{"formula": "AlFeO4", "sg": "I41md", "xc": "DFT-PBEsol", "density of states within about 0.4 eV of the Fermi energy [states/eV per atom]": 0.348, "largest single-site spin moment (m_max) [Bohr magnetons]": 1.983}
{"formula": "MnFe8Ni3", "sg": "Pmmm", "case": "at 7.5 GPa", "xc": "HSE03", "density of states within about 0.4 eV of the Fermi energy [states/eV per atom]": 0.310, "spin polarisation in the vicinity of the Fermi level [%]": -21.12, "largest single-site spin moment (m_max) [Bohr magnetons]": 3.856}
{"formula": "Au3AgNi8", "sg": "P-6m2", "case": "on the lattice of Ni8AgIn3", "xc": "DFT-r2SCAN", "density of states within about 0.4 eV of the Fermi energy [states/eV per atom]": 1.180, "spin polarisation in the vicinity of the Fermi level [%]": -71.19, "largest single-site spin moment (m_max) [Bohr magnetons]": 0.807}
{"formula": "Co10CuRu", "sg": "Cm", "xc": "DFT-PBEsol", "density of states within about 0.4 eV of the Fermi energy [states/eV per atom]": 1.202, "spin polarisation in the vicinity of the Fermi level [%]": -26.60, "largest single-site spin moment (m_max) [Bohr magnetons]": 1.597}
{"formula": "Ag2CoSc3", "sg": "Cmmm", "case": "+2.4% biaxial strain in the (001) plane", "xc": "HISS", "density of states within about 0.4 eV of the Fermi energy [states/eV per atom]": 0.507, "strain energy E_s [meV atom⁻¹]": 7.269, "mean in-plane stress σ_∥ (positive = tensile) [GPa]": 2.721}
{"formula": "Hg2ZnAu2Y2", "sg": "P-1", "xc": "DFT-PBEsol", "remark": "doubtful: a label or description may not fit the structure that was computed", "density of states within about 0.4 eV of the Fermi energy [states/eV per atom]": 0.542, "ΔE relative to the Cm configuration [meV atom⁻¹]": -8.268}
{"formula": "GeIn4STe6", "sg": "P-3m1", "xc": "DFT-r2SCAN", "density of states within about 0.4 eV of the Fermi energy [states/eV per atom]": 0.243}
{"formula": "W4Ta3Mo9", "sg": "Pm-3m", "case": "+0.8% biaxial strain in the (110) plane", "xc": "DFT-PBEsol", "density of states within about 0.4 eV of the Fermi energy [states/eV per atom]": 0.454, "strain energy E_s [meV atom⁻¹]": 2.437, "mean in-plane stress σ_∥ (positive = tensile) [GPa]": 3.397}
{"formula": "Mg4ZrTaFe2Rh8", "sg": "I4/mmm", "xc": "OFR2", "remark": "doubtful: the average over energy may be far from the value at the Fermi level itself, and can even change the other way", "density of states within about 0.4 eV of the Fermi energy [states/eV per atom]": 0.398, "spin polarisation in the vicinity of the Fermi level [%]": -35.61}
{"formula": "WTa2N3", "sg": "P3", "xc": "r2SCAN+rVV10", "density of states within about 0.4 eV of the Fermi energy [states/eV per atom]": 0.399}
{"formula": "CoRu5Nb2Ta2", "sg": "P-1", "xc": "DFT-r2SCAN", "density of states within about 0.4 eV of the Fermi energy [states/eV per atom]": 0.575, "total energy minus that of the Cm configuration in which 80% of pairs are unlike [meV atom⁻¹]": -0.095}
{"formula": "NiSbO2", "sg": "C2221", "case": "spins alternating (001) planes", "xc": "DFT-PBEsol", "density of states within about 0.4 eV of the Fermi energy [states/eV per atom]": 0.358, "largest single-site spin moment (m_max) [Bohr magnetons]": 0.815, "relative energy E_rel (FM-initialized state taken as zero) [meV per Ni atom]": 33.52}
{"formula": "InTi4As3", "sg": "P63/mmc", "case": "+3% biaxial strain in the (11-20) plane, other dimensions held", "xc": "mBEEF", "density of states within about 0.4 eV of the Fermi energy [states/eV per atom]": 0.712}
{"formula": "Fe4Co3NiB4", "sg": "Amm2", "xc": "MS1", "density of states within about 0.4 eV of the Fermi energy [states/eV per atom]": 0.475, "spin polarisation in the vicinity of the Fermi level [%]": -33.34, "largest single-site spin moment (m_max) [Bohr magnetons]": 2.391}
{"formula": "Ru3Co2Sc6", "sg": "Immm", "xc": "DFT-PBEsol", "density of states within about 0.4 eV of the Fermi energy [states/eV per atom]": 0.703, "Hill-averaged shear modulus G_H [GPa]": 44.74, "E_VRH [GPa]": 119.8, "Hill-averaged Poisson ratio": 0.339, "longitudinal wave speed c_L in a polycrystal [km s⁻¹]": 5.419, "v_t (polycrystal) [km s⁻¹]": 2.675}
{"formula": "Sn3TiTeS7", "sg": "Pm", "xc": "rev-vdW-DF2", "density of states within about 0.4 eV of the Fermi energy [states/eV per atom]": 0.176}
{"formula": "Ir3MnNb2", "sg": "Cmmm", "case": "spins parallel", "xc": "DFT-PBEsol", "density of states within about 0.4 eV of the Fermi energy [states/eV per atom]": 0.667, "spin polarisation in the vicinity of the Fermi level [%]": -16.12, "largest single-site spin moment (m_max) [Bohr magnetons]": 1.315}
{"formula": "CuGeSiP3", "sg": "Cm", "case": "Cm order with 57% unlike pairs", "xc": "DFT-HSE06", "density of states within about 0.4 eV of the Fermi energy [states/eV per atom]": 0.070}
{"formula": "ordered TiTa0.5Nb0.5CoAl5", "sg": "I4/mmm", "xc": "DFT-PBEsol", "density of states within about 0.4 eV of the Fermi energy [states/eV per atom]": 0.777, "Hill-averaged shear modulus G_H [GPa]": 82.75, "E_VRH [GPa]": 206.4, "elastic stiffness c11 [GPa]": 304.2, "elastic stiffness c12 [GPa]": 35.36, "elastic stiffness c13 [GPa]": 79.13}
{"formula": "InCoSr", "sg": "Pnma", "xc": "OFR2", "density of states within about 0.4 eV of the Fermi energy [states/eV per atom]": 1.107}
{"formula": "Fe2CoMn3", "sg": "P2/m", "case": "-1% biaxial strain in the (010) plane", "xc": "DFT-HSE06", "density of states within about 0.4 eV of the Fermi energy [states/eV per atom]": 0.317, "largest single-site spin moment (m_max) [Bohr magnetons]": 3.467}
{"formula": "B2Al4N3As3", "sg": "P3m1", "xc": "TM", "density of states within about 0.4 eV of the Fermi energy [states/eV per atom]": 0.192}
{"formula": "TiTaSi4", "sg": "P2/c", "case": "-0.75% biaxial strain in the (100) plane", "xc": "DFT-PBEsol", "density of states within about 0.4 eV of the Fermi energy [states/eV per atom]": 0.279, "strain energy E_s [meV atom⁻¹]": 1.904, "mean in-plane stress σ_∥ (positive = tensile) [GPa]": -2.970}
{"formula": "Pb8Si7C", "sg": "R3m", "case": "on the lattice of Sn8Si7C", "xc": "DFT-PBEsol", "density of states within about 0.4 eV of the Fermi energy [states/eV per atom]": 0.234}